[DFT (PBE)] Pb2ZrRuO6 (P4/mmm, tetragonal): magnetic moment per atom = 0.2 μ_B/atom